Calculated properties

When Pca2₁ Hf₀.₅Zr₀.₅O₂ with 12.5% Ce on the cation sites (lattice-matched to the polar phase's (001) plane under +2% biaxial strain, own minimum-energy orientation, cation disorder from a single Hf₁₄Zr₁₄Ce₄O₆₄ SQS) is calculated with r2SCAN+rVV10, the mean Bader charge of Ce is 2.42 e, the mean Bader charge of Hf is 2.73 e, the mean Bader charge of Zr is 2.69 e and the mean Bader charge of O is -1.34 e.
We ran r2SCAN+rVV10 on polar orthorhombic (Pca21) ZrO2 with Ce on 12.5% of the cation sites (clamped to the polar phase's (111) plane at +2% biaxial strain, in its own lowest orientation, one quasi-random Zr28Ce4O64 cell) and found that its mean Bader charge of Ce is 2.41 e, its mean Bader charge of Zr is 2.69 e and its mean Bader charge of O is -1.33 e.